Computed values

* amorphous Si3N4 surface with 4.3 F atoms and 4.3 NH groups per nm², reaction N-H* + Hf(NEtMe)4 → N-Hf(NEtMe)3* + HNEtMe (Hf(NEtMe)4 = tetrakis(ethylmethylamido)hafnium), surface cell area 1.16 nm²: r2SCAN+rVV10 (remark: its edge-sharing tetrahedra may be unusually reactive; one patch of a glass that a learned potential made; the slab has a lower form) bond distance of the new Hf-N bond in the final state 2.07 Å